formula  space group  functional  DOS within ~0.4 eV of E$_{F}$ [states/eV per atom]
TiTaNbRu9  P4mm  PBE  1.205